Computed values

SrSnWO6 (P-31c) was studied in hybrid DFT (HSE06), where its ε∞ equals 3.67, its index of refraction equals 1.92, its birefringence equals 0.275, its sub-bandgap reflectance equals 0.099 and its electronic dipole polarizability equals 14.7 Å³ per formula unit.